DFT results

trigonal CaSn<sub>2</sub>As<sub>2</sub> (P-3m1, No. 164)
functional: HSE
heat of formation: -0.5 eV per atom

tetragonal Sr<sub>3</sub>Bi<sub>4</sub>I<sub>2</sub> (I4/mmm, No. 139)
functional: r²SCAN
width of the transparency window above the lowest plasmon: 0.00 eV
photon-energy span of the hyperbolic band: 1.99 eV
chroma in the L*a*b* color space: 20
CIELAB lightness: 84
CIELAB a*: -3
CIE b*: 20

orthorhombic LiSrWN<sub>3</sub> (Pna2<sub>1</sub>, No. 33)
functional: r²SCAN
heat of formation: -1.0 eV per atom

YBiCu2S4 (P3m1)
functional: PBEsol, from the elastic constants
v<sub>L</sub> (polycrystal): 4.69 km s⁻¹
polycrystalline shear wave velocity v<sub>s</sub>: 2.38 km s⁻¹
θ<sub>D</sub> from the elastic constants C<sub>ij</sub>: 289 K

rhombohedral Ca<sub>2</sub>NBr (R-3m, No. 166)
functional: r²SCAN+rVV10
largest principal effective mass of holes: 22.86 mₑ
energy separation to the next band at the valence band maximum: 0.08 eV
minimum energy separation to the next conduction band for states near the CBM: 1.41 eV
smallest energy separation to the next band among states near the valence band maximum: 0.00 eV
heavier-carrier mean m*: 5.69 mₑ
electron–hole mass asymmetry (larger mean mass divided by smaller): 9.76

Ac2MgZrO6 (P21/c)
functional: PBEsol, of the electrons alone, at long wavelengths
refr. index: 2.193
Δn: 0.022

NaScTi2O6 (R3)
functional: HSE
calculated bandgap: 5.0 eV

Na6Ga19N18 (P3m1)
functional: r²SCAN, from the optical spectrum
intraband plasma frequency: 2.32 eV

monoclinic LiScCl<sub>4</sub> (P2/m, No. 10)
functional: r²SCAN+rVV10
calculated bandgap: 3.5 eV

Ca3Ir(CN)3 (P63/m)
functional: HSE
calculated minimum direct band gap: 1.78 eV

orthorhombic SnSe (Cmc2<sub>1</sub>, No. 36)
functional: an independent-particle absorption spectrum (r²SCAN+rVV10, shifted to HSE06's gap)
double refraction for 589 nm light: 0.175
index of refraction n for 589 nm light: 5.17
calculated absorption onset relative to the band gap: 0.16 eV
experiment: SnSe (orthorhombic distorted rock salt, Pnma): refractive index = 3.9 (300 K)

tetragonal Pt<sub>2</sub>TeBr<sub>2</sub> (I-4m2, No. 119), temperature: 300, carriers: electrons, doping: 19
functional: r²SCAN
μ<sub>e</sub> (AMSET, 300 K, second-best axis): 26 cm² V⁻¹ s⁻¹
electron DP constant: 1.5 eV
ion-clamped dielectric constant passed to AMSET: 7.5